Simulation summary

1. MoP in P-6m2, dissolved W, rich limits set by the pure elements or spontaneous vacancies, ignoring other compounds: r²SCAN (remark: not checked against measurements; this route is in doubt) equilibrium activation energy of diffusion as an interstitial, from its most stable site (Mo-rich) 8.16 eV, equilibrium activation energy of diffusion as an interstitial, from its most stable site (P-rich) 9.57 eV
2. C-type scandium(III) oxide, F<sub>O</sub>–F<sub>O</sub> pair, most stable configuration of each charge state: HSE (remark: the pair may not be bound; not checked against measurements) relaxation volume (charge +2, Fermi level at the valence band top) 3.3 Å³, relaxation volume (charge +2, Fermi level at the conduction band bottom) 5.9 Å³, slope of the formation energy with tensile biaxial strain in the (001) plane (charge +2, Fermi level at the valence band top, minimum over orientations) -51 meV/%, slope of the formation energy with tensile biaxial strain in the (001) plane (charge +2, Fermi level at the valence band top, maximum over orientations) -34 meV/%, slope of the formation energy with tensile strain under uniaxial stress along [110] (charge +2, Fermi level at the valence band top, minimum over orientations) -28 meV/%, slope of the formation energy with tensile strain under uniaxial stress along [110] (charge +2, Fermi level at the valence band top, maximum over orientations) -4 meV/%
3. pristine (-111) facet of m-ZrO<sub>2</sub>, recoil ejection of Zr from the surface, Zr sitting 0.90 Å below the top atom, 6-fold coordinated to substrate O, kicked straight out along the normal, lateral cell area 1.33 nm², 0 K: RPBE on r2SCAN geometries (remark: not checked against measurements; the free atom's calculated spin isn't the real one's) frozen-atom removal energy (to take neutral Zr far away with every atom frozen) 21.76 eV
4. fully H-covered Si(110) (one terminal H per top Si), O atom (in C5H3F6O2; bonded to H and C; donating an H bond to O) of reacted hexafluoroacetylacetone (enol) (turned into C5H3F6O2 (with H from the slab, on Si)), adsorption density 0.80 nm⁻²: r2SCAN on r2SCAN+rVV10 geometries (remark: other products may be lower) Bader charge of O (ground state) -1.17 e, Bader charge of O (with the core hole, counting its charge) -0.76 e, adsorbate's gain of Bader electrons with the core hole (which overstates the charge transfer) 0.11
5. beta-trisilicon tetranitride, Ge<sub>Si</sub>–Ge<sub>Si</sub> pair, spin-polarized, total moment 1 μB at charge state -1 and 0 μB at charge state -2, not the lowest-energy structure but a metastable one at charge state -1: HSE (remark: it has rearranged away from the named sites; one charge is never the lowest (negative U)) transition level above valence band (-1/-2) 3.20 eV, transition level below conduction band (-1/-2) 2.57 eV
6. Nb (columbium) in Im-3m, interstitial Ag (Ag<sub>i</sub>) diffusion: PBEsol on r2SCAN geometries (remark: the same calculation in r2SCAN missed its lab check) energy of the highest saddle above the substitutional guest 4.15 eV
7. CuAl2 in I4/mcm, Cd migration by the vacancy mechanism, on Al's site, paired with a vacancy of Al: r²SCAN Bader charge of Cd (in the lowest state) 0.11 e, magnetic moment of Cd (in the lowest state) 0 μB, relaxation volume (in the lowest state) -0.2 Å³, shortest Cd-Cu distance (in the lowest state) 2.75 Å, shortest Cd-Al distance (in the lowest state) 2.95 Å
8. amorphous Al<sub>2</sub>O<sub>3</sub> on an amorphous InGaZnO<sub>4</sub> substrate, Zn atom (bonded to 5 O at 1.94 to 2.29 Å; 3.4 Å from the defect's centre; 0.5 Å into the amorphous InGaZnO4 from the interface) at C on O's site with added H (charge +5; 2.7 Å into the amorphous InGaZnO4 from the interface) in a stack: r2SCAN ΔSCF on HSE06 geometries (remark: atoms' shifts narrowly missed their lab check; one small model of the interface; includes a wider rearrangement of the stack; atoms move off their sites) core-level Zn 2p binding-energy shift (relative to the mean line inside the amorphous InGaZnO4 without the defect) 1.67 eV
9. non-crystalline In-Zn oxide of metal composition In:Zn = 5:1, H atom (neighbours In at 1.87 Å (which has 5 O), In at 1.94 Å (5 O), In at 2.33 Å (5 O); nearest O at 2.37 and 2.40 Å) at interstitial H (charge -1; as H on metal; nearest metals In at 1.9 Å, In at 1.9 Å, In at 2.3 Å, In at 3.0 Å and Zn at 3.6 Å): r²SCAN (remark: such values missed their lab check, which had only other elements; a learned potential made the glass; usually not the lowest form at this charge) quadrupole coupling C_Q of ²H -0.039 MHz, field-gradient asymmetry η 0.75
10. aqueous conversion of [Cr(C6H6O7)(H2O)4]⁺ (octahedral, quartet, ligand bound by 1 alcohol O and 1 carboxyl O, protonated at carboxyl O ×2) to [Cr(C6H6O7)(H2O)3]⁺ (octahedral, quartet, ligand bound by 1 alcohol OH and 2 carboxyl O, protonated at carboxyl O and coordinated alcohol O), balanced by liquid water; ligand, in any protonation state: citrate: ωB97M-V/SMD//B3LYP-D4 with no outer waters (remark: not checked against measurements) standard Gibbs energy change at 25 °C -10.9 kJ/mol
11. VC (vanadium(IV) carbide) in Fm-3m, V_C–F complex, F with 6 V and 12 C neighbors: r²SCAN (remark: run without spin, though r2SCAN would give the crystal moments; rough, from a coarse k-mesh) relaxation volume 4.5 Å³
12. BN in F-43m, interstitial Fe, charge -1, 1 unpaired electron: GGA-PBEsol (remark: from a small supercell, whose images affect the defect strongly; sensitive to a small gap between the defect's levels) on-site force constant of Fe (softest direction) 29.7 eV/Å², on-site force constant of Fe (intermediate direction) 36.5 eV/Å², on-site force constant of Fe (stiffest direction) 59.9 eV/Å²
13. MgO (magnesium monoxide) in Fm-3m, Ga<sub>Mg</sub>–Na<sub>Mg</sub> pair, charge 0, atom: O with 1 Ga at 2.00 Å, 4 Mg at 2.02 to 2.20 Å and 1 Na at 2.22 Å, 2.0 Å from the defect: r²SCAN Bader charge of O (ground state) -1.56 e, change in the Bader charge of O (from the perfect crystal) 0.11 e
14. wurtzite aluminium nitride, Li<sub>Al</sub>, charge +1, spin 3/2, about C3v symmetry, nucleus: Al with 4 N at 1.87 to 1.92 Å, 1.92 Å from the atom with the most spin, mean of 3 alike: r2SCAN on HSE06 geometries quadrupole coupling eQVzz/h of ²⁷Al 6.01 MHz, net spin on the atom (in its Voronoi cell) 0.000 electrons
15. splitting of surface-bound SiH<sub>4</sub> into adsorbed SiH<sub>3</sub> and one hydrogen adatom on the silicon-terminated (112) face of tetragonal WSi<sub>2</sub> precovered with 16.9 fluorine atoms per square nanometer, cell cross-section 1.24 nm^2: optB88-vdW//rev-vdW-DF2 (remark: the same calculation in rev-vdW-DF2 missed its lab check on clean surfaces' barriers; the surface itself rearranges; the layer rearranges into a lower form than its reference; the layer rearranges into a higher form than its reference, and a lower one may exist; the layer has a lower arrangement that the search missed; may include a further rebuilding of the surface) reverse activation barrier from the separately adsorbed products 1.50 eV
16. 3C-carborundum in F-43m, Au<sub>Si</sub>, 3C polytype, charge -2, spin 1/2, about Cs symmetry, nucleus: C with 3 Si at 1.82 to 1.84 Å and 1 Au at 2.14 Å, with the most spin: HSE principal ¹³C hyperfine value (smallest in size) 9.35 MHz, principal ¹³C hyperfine value (middle in size) 9.47 MHz, principal ¹³C hyperfine value (largest in size) 97.4 MHz, core-polarization part of the isotropic ¹³C hyperfine coupling -34.3 MHz